{"formula": "alpha-Al2O3", "sg": "R-3c", "case": "F on O's site next to Hf on Al's site, in its lowest form at each charge", "xc": "DFT-HSE06", "remark": "the supercell may bias an open shell's anisotropy; its two charges lie on unlike sites or axes; not checked against measurements", "Fermi level above EV at which the stable charge state changes between +1 and 0, for a hydrostatic volume change of -1.5% [eV]": 6.466, "Fermi level above EV at which the stable charge state changes between +1 and 0, for a hydrostatic volume change of +1.5% [eV]": 6.252, "defect level E(+1/0) − Ev, (001) biaxial strain of +2% [eV]": 5.711, "(+1/0) charge transition level above the VBM at -1% strain under uniaxial stress along [100], most favorable defect orientation [eV]": 6.457, "(+1/0) charge transition level above the VBM at +1% strain under uniaxial stress along [100], most favorable defect orientation [eV]": 6.287}
{"formula": "c-silicon", "case": "Te–Sb defect pair (Te_Si–Sb_Si), lowest-energy configuration for each charge state", "xc": "DFT-HSE06", "remark": "the pair may not be bound", "Fermi level above EV at which the stable charge state changes between +2 and +1, for a hydrostatic volume change of -1.5% [eV]": 0.221, "Fermi level above EV at which the stable charge state changes between +2 and +1, for a hydrostatic volume change of +1.5% [eV]": 0.253, "defect level (+2/+1) above Ev with -2% biaxial strain in the (001) plane, in the energetically preferred orientation [eV]": 0.114, "defect level (+2/+1) above Ev with +2% biaxial strain in the (001) plane, in the energetically preferred orientation [eV]": 0.097, "(+2/+1) charge transition level above the VBM at -1% strain under uniaxial stress along [110], most favorable defect orientation [eV]": 0.150, "(+2/+1) charge transition level above the VBM at +1% strain under uniaxial stress along [110], most favorable defect orientation [eV]": 0.200}
{"formula": "sphalerite-type cadmium telluride", "case": "Cd monovacancy (V_Cd), lowest-energy configuration for each charge state", "xc": "DFT-HSE06", "remark": "not checked against measurements", "Fermi level above EV at which the stable charge state changes between 0 and -2, for a hydrostatic volume change of -1.5% [eV]": 0.508, "Fermi level above EV at which the stable charge state changes between 0 and -2, for a hydrostatic volume change of +1.5% [eV]": 0.595, "defect level (0/-2) above Ev with -2% biaxial strain in the (001) plane, in the energetically preferred orientation [eV]": 0.511, "defect level (0/-2) above Ev with +2% biaxial strain in the (001) plane, in the energetically preferred orientation [eV]": 0.527, "(0/-2) charge transition level above the VBM at -1% strain under uniaxial stress along [110], most favorable defect orientation [eV]": 0.524, "(0/-2) charge transition level above the VBM at +1% strain under uniaxial stress along [110], most favorable defect orientation [eV]": 0.546}
{"formula": "wurtzite beryllia", "sg": "#186", "case": "F–F defect pair (F_O–F_O), lowest-energy configuration for each charge state", "xc": "DFT-HSE06", "remark": "the pair may not be bound; not checked against measurements", "Fermi level above EV at which the stable charge state changes between +2 and 0, for a hydrostatic volume change of -1.5% [eV]": 6.780, "Fermi level above EV at which the stable charge state changes between +2 and 0, for a hydrostatic volume change of +1.5% [eV]": 6.713, "defect level E(+2/0) − Ev, (001) biaxial strain of -2% [eV]": 6.926, "defect level E(+2/0) − Ev, (001) biaxial strain of +2% [eV]": 6.483, "(+2/0) charge transition level above the VBM at -1% strain under uniaxial stress along [100], most favorable defect orientation [eV]": 6.773, "(+2/0) charge transition level above the VBM at +1% strain under uniaxial stress along [100], most favorable defect orientation [eV]": 6.669}
{"formula": "ordered Hf₀.₅Zr₀.₅O₂", "sg": "#7", "case": "Sr–Sc defect pair (Sr_Hf–Sc_Hf), ordered alloy, lowest-energy configuration for each charge state", "xc": "DFT-HSE06", "remark": "the pair may not be bound; not checked against measurements", "Fermi level above EV at which the stable charge state changes between -1 and -3, for a hydrostatic volume change of -1.5% [eV]": 1.647, "Fermi level above EV at which the stable charge state changes between -1 and -3, for a hydrostatic volume change of +1.5% [eV]": 1.597, "defect level E(-1/-3) − Ev, (001) biaxial strain of -2% [eV]": 1.707, "defect level E(-1/-3) − Ev, (001) biaxial strain of +2% [eV]": 1.545, "(-1/-3) charge transition level above the VBM at -1% strain under uniaxial stress along [100] [eV]": 1.592, "(-1/-3) charge transition level above the VBM at +1% strain under uniaxial stress along [100] [eV]": 1.644}
{"formula": "zinc blende Si₀.₅Ge₀.₅", "sg": "#216", "case": "substitutional Au impurity at the Si site (Au_Si), ordered alloy, lowest-energy configuration for each charge state", "xc": "DFT-HSE06", "remark": "the spin is unsure; not checked against measurements", "Fermi level above EV at which the stable charge state changes between 0 and -1, for a hydrostatic volume change of -1.5% [eV]": 0.476, "Fermi level above EV at which the stable charge state changes between 0 and -1, for a hydrostatic volume change of +1.5% [eV]": 0.478, "defect level (0/-1) above Ev with -2% biaxial strain in the (001) plane, in the energetically preferred orientation [eV]": 0.463, "defect level (0/-1) above Ev with +2% biaxial strain in the (001) plane, in the energetically preferred orientation [eV]": 0.238, "(0/-1) charge transition level above the VBM at +1% strain under uniaxial stress along [110], most favorable defect orientation [eV]": 0.461}
{"formula": "baddeleyite-type hafnium dioxide", "case": "Sn–La defect pair (Sn_Hf–La_Hf), lowest-energy configuration for each charge state", "xc": "DFT-HSE06", "remark": "the supercell may bias an open shell's anisotropy; not checked against measurements", "Fermi level above EV at which the stable charge state changes between 0 and -1, for a hydrostatic volume change of -1.5% [eV]": 1.008, "Fermi level above EV at which the stable charge state changes between 0 and -1, for a hydrostatic volume change of +1.5% [eV]": 0.988, "defect level E(0/-1) − Ev, (001) biaxial strain of -2% [eV]": 1.102, "defect level E(0/-1) − Ev, (001) biaxial strain of +2% [eV]": 0.929, "(0/-1) charge transition level above the VBM at -1% strain under uniaxial stress along [100] [eV]": 1.059, "(0/-1) charge transition level above the VBM at +1% strain under uniaxial stress along [100] [eV]": 0.922}
{"formula": "4H-SiC", "sg": "P63mc", "case": "Be on Si's site next to vanadium (V, which isn't a vacancy) on Si's site, in its lowest form at each charge", "xc": "DFT-HSE06", "remark": "not checked against measurements", "Fermi level above EV at which the stable charge state changes between 0 and -1, for a hydrostatic volume change of -1.5% [eV]": 0.622, "Fermi level above EV at which the stable charge state changes between 0 and -1, for a hydrostatic volume change of +1.5% [eV]": 0.644, "defect level E(0/-1) − Ev, (001) biaxial strain of -2% [eV]": 0.592, "defect level E(0/-1) − Ev, (001) biaxial strain of +2% [eV]": 0.553, "(0/-1) charge transition level above the VBM at -1% strain under uniaxial stress along [100], most favorable defect orientation [eV]": 0.577, "(0/-1) charge transition level above the VBM at +1% strain under uniaxial stress along [100], most favorable defect orientation [eV]": 0.585}
{"formula": "monoclinic ZrO2", "sg": "P21/c", "case": "Cl on O's site next to Ta on Zr's site, in its lowest form at each charge", "xc": "DFT-HSE06", "remark": "the supercell may bias an open shell's anisotropy; not checked against measurements", "Fermi level above EV at which the stable charge state changes between +1 and 0, for a hydrostatic volume change of -1.5% [eV]": 4.607, "Fermi level above EV at which the stable charge state changes between +1 and 0, for a hydrostatic volume change of +1.5% [eV]": 4.563, "defect level E(+1/0) − Ev, (001) biaxial strain of -2% [eV]": 4.663, "defect level E(+1/0) − Ev, (001) biaxial strain of +2% [eV]": 4.527, "(+1/0) charge transition level above the VBM at -1% strain under uniaxial stress along [100] [eV]": 4.616, "(+1/0) charge transition level above the VBM at +1% strain under uniaxial stress along [100] [eV]": 4.534}
{"formula": "diamond-cubic germanium", "sg": "#227", "case": "Sn–N defect pair (Sn_Ge–N_Ge), lowest-energy configuration for each charge state", "xc": "DFT-HSE06", "Fermi level above EV at which the stable charge state changes between 0 and -1, for a hydrostatic volume change of -1.5% [eV]": 0.483, "Fermi level above EV at which the stable charge state changes between 0 and -1, for a hydrostatic volume change of +1.5% [eV]": 0.441, "defect level (0/-1) above Ev with +2% biaxial strain in the (001) plane, in the energetically preferred orientation [eV]": 0.186, "(0/-1) charge transition level above the VBM at -1% strain under uniaxial stress along [110], most favorable defect orientation [eV]": 0.337, "(0/-1) charge transition level above the VBM at +1% strain under uniaxial stress along [110], most favorable defect orientation [eV]": 0.332}
{"formula": "hexagonal lanthanum(III) oxide", "case": "N–Al defect pair (N_O–Al_La), lowest-energy configuration for each charge state", "xc": "DFT-HSE06", "remark": "the supercell may bias an open shell's anisotropy; its two charges lie on unlike sites or axes; not checked against measurements", "Fermi level above EV at which the stable charge state changes between +4 and +2, for a hydrostatic volume change of -1.5% [eV]": 1.836, "Fermi level above EV at which the stable charge state changes between +4 and +2, for a hydrostatic volume change of +1.5% [eV]": 1.949, "defect level E(+4/+2) − Ev, (001) biaxial strain of -2% [eV]": 1.642, "defect level E(+4/+2) − Ev, (001) biaxial strain of +2% [eV]": 2.027, "(+4/+2) charge transition level above the VBM at -1% strain under uniaxial stress along [100], most favorable defect orientation [eV]": 1.825, "(+4/+2) charge transition level above the VBM at +1% strain under uniaxial stress along [100], most favorable defect orientation [eV]": 1.867}
{"formula": "wurtzite AlN", "sg": "P63mc", "case": "vanadium (V, which isn't a vacancy) on Al's site, in its lowest form at each charge", "xc": "DFT-HSE06", "remark": "not checked against measurements", "Fermi level above EV at which the stable charge state changes between +2 and +1, for a hydrostatic volume change of -1.5% [eV]": 1.332, "Fermi level above EV at which the stable charge state changes between +2 and +1, for a hydrostatic volume change of +1.5% [eV]": 1.319, "defect level E(+2/+1) − Ev, (001) biaxial strain of -2% [eV]": 1.524, "defect level E(+2/+1) − Ev, (001) biaxial strain of +2% [eV]": 1.129, "(+2/+1) charge transition level above the VBM at -1% strain under uniaxial stress along [100] [eV]": 1.357, "(+2/+1) charge transition level above the VBM at +1% strain under uniaxial stress along [100] [eV]": 1.294}
{"formula": "bixbyite yttrium(III) oxide", "case": "Al–Al defect pair (Al_Y–Al_Y), lowest-energy configuration for each charge state", "xc": "DFT-HSE06", "remark": "the supercell may bias an open shell's anisotropy; unreliable, as a carrier is only weakly bound; it may have changed its form; not checked against measurements", "Fermi level above EV at which the stable charge state changes between 0 and -1, for a hydrostatic volume change of -1.5% [eV]": 5.266, "defect level (0/-1) above Ev with -2% biaxial strain in the (001) plane, in the energetically preferred orientation [eV]": 5.264, "(0/-1) charge transition level above the VBM at -1% strain under uniaxial stress along [110], most favorable defect orientation [eV]": 5.238}
{"formula": "cubic gallium(III) phosphide", "case": "substitutional Pd impurity at the Ga site (Pd_Ga), lowest-energy configuration for each charge state", "xc": "DFT-HSE06", "remark": "the spin is unsure; not checked against measurements", "Fermi level above EV at which the stable charge state changes between -1 and -2, for a hydrostatic volume change of -1.5% [eV]": 1.431, "Fermi level above EV at which the stable charge state changes between -1 and -2, for a hydrostatic volume change of +1.5% [eV]": 1.416, "defect level (-1/-2) above Ev with -2% biaxial strain in the (001) plane, in the energetically preferred orientation [eV]": 1.397, "defect level (-1/-2) above Ev with +2% biaxial strain in the (001) plane, in the energetically preferred orientation [eV]": 1.209, "(-1/-2) charge transition level above the VBM at -1% strain under uniaxial stress along [110], most favorable defect orientation [eV]": 1.346, "(-1/-2) charge transition level above the VBM at +1% strain under uniaxial stress along [110], most favorable defect orientation [eV]": 1.411}
{"formula": "β-Ga2O3", "sg": "C2/m", "case": "C on O's site next to Zn on Ga's site, in its lowest form at each charge", "xc": "DFT-HSE06", "remark": "the supercell may bias an open shell's anisotropy; not checked against measurements", "Fermi level above EV at which the stable charge state changes between +3 and 0, for a hydrostatic volume change of -1.5% [eV]": 2.928, "Fermi level above EV at which the stable charge state changes between +3 and 0, for a hydrostatic volume change of +1.5% [eV]": 2.938, "defect level E(+3/0) − Ev, (001) biaxial strain of -2% [eV]": 2.987, "defect level E(+3/0) − Ev, (001) biaxial strain of +2% [eV]": 2.784, "(+3/0) charge transition level above the VBM at -1% strain under uniaxial stress along [100] [eV]": 2.957, "(+3/0) charge transition level above the VBM at +1% strain under uniaxial stress along [100] [eV]": 2.906}
{"formula": "α-quartz silicon dioxide", "case": "H–Al defect pair (Hᵢ–Al_Si), lowest-energy configuration for each charge state", "xc": "DFT-HSE06", "remark": "the supercell may bias an open shell's anisotropy; not checked against measurements", "Fermi level above EV at which the stable charge state changes between +1 and 0, for a hydrostatic volume change of -1.5% [eV]": 0.196, "Fermi level above EV at which the stable charge state changes between +1 and 0, for a hydrostatic volume change of +1.5% [eV]": 0.195, "defect level E(+1/0) − Ev, (001) biaxial strain of -2% [eV]": 0.184, "defect level E(+1/0) − Ev, (001) biaxial strain of +2% [eV]": 0.195, "(+1/0) charge transition level above the VBM at -1% strain under uniaxial stress along [100], most favorable defect orientation [eV]": 0.207, "(+1/0) charge transition level above the VBM at +1% strain under uniaxial stress along [100], most favorable defect orientation [eV]": 0.194}
{"formula": "argutite (germanium oxide)", "case": "substitutional Ir impurity at the Ge site (Ir_Ge), lowest-energy configuration for each charge state", "xc": "DFT-HSE06", "remark": "the supercell may bias an open shell's anisotropy; not checked against measurements", "Fermi level above EV at which the stable charge state changes between +1 and 0, for a hydrostatic volume change of -1.5% [eV]": 1.457, "Fermi level above EV at which the stable charge state changes between +1 and 0, for a hydrostatic volume change of +1.5% [eV]": 1.451, "defect level E(+1/0) − Ev, (001) biaxial strain of -2% [eV]": 1.464, "defect level E(+1/0) − Ev, (001) biaxial strain of +2% [eV]": 1.492, "(+1/0) charge transition level above the VBM at -1% strain under uniaxial stress along [100] [eV]": 1.457, "(+1/0) charge transition level above the VBM at +1% strain under uniaxial stress along [100] [eV]": 1.461}
{"formula": "rutile stannic oxide", "sg": "#136", "case": "substitutional Ca impurity at the Sn site (Ca_Sn), lowest-energy configuration for each charge state", "xc": "DFT-HSE06", "remark": "the supercell may bias an open shell's anisotropy; not checked against measurements", "Fermi level above EV at which the stable charge state changes between -1 and -2, for a hydrostatic volume change of -1.5% [eV]": 1.147, "Fermi level above EV at which the stable charge state changes between -1 and -2, for a hydrostatic volume change of +1.5% [eV]": 1.147, "defect level E(-1/-2) − Ev, (001) biaxial strain of -2% [eV]": 1.140, "defect level E(-1/-2) − Ev, (001) biaxial strain of +2% [eV]": 1.167, "(-1/-2) charge transition level above the VBM at -1% strain under uniaxial stress along [100] [eV]": 1.150, "(-1/-2) charge transition level above the VBM at +1% strain under uniaxial stress along [100] [eV]": 1.149}
{"formula": "wurtzite gallium(III) nitride", "case": "S–Fe defect pair (S_N–Fe_Ga), lowest-energy configuration for each charge state", "xc": "DFT-HSE06", "remark": "not checked against measurements", "Fermi level above EV at which the stable charge state changes between +1 and 0, for a hydrostatic volume change of -1.5% [eV]": 1.892, "Fermi level above EV at which the stable charge state changes between +1 and 0, for a hydrostatic volume change of +1.5% [eV]": 1.863, "defect level E(+1/0) − Ev, (001) biaxial strain of -2% [eV]": 1.834, "defect level E(+1/0) − Ev, (001) biaxial strain of +2% [eV]": 1.765, "(+1/0) charge transition level above the VBM at -1% strain under uniaxial stress along [100], most favorable defect orientation [eV]": 1.829, "(+1/0) charge transition level above the VBM at +1% strain under uniaxial stress along [100], most favorable defect orientation [eV]": 1.839}
{"formula": "magnesia", "sg": "#225", "case": "Ti–Na defect pair (Ti_Mg–Na_Mg), lowest-energy configuration for each charge state", "xc": "DFT-HSE06", "remark": "the supercell may bias an open shell's anisotropy; not checked against measurements", "Fermi level above EV at which the stable charge state changes between 0 and -1, for a hydrostatic volume change of -1.5% [eV]": 5.424, "Fermi level above EV at which the stable charge state changes between 0 and -1, for a hydrostatic volume change of +1.5% [eV]": 5.327, "defect level (0/-1) above Ev with -2% biaxial strain in the (001) plane, in the energetically preferred orientation [eV]": 5.402, "defect level (0/-1) above Ev with +2% biaxial strain in the (001) plane, in the energetically preferred orientation [eV]": 5.282, "(0/-1) charge transition level above the VBM at -1% strain under uniaxial stress along [110], most favorable defect orientation [eV]": 5.359, "(0/-1) charge transition level above the VBM at +1% strain under uniaxial stress along [110], most favorable defect orientation [eV]": 5.312}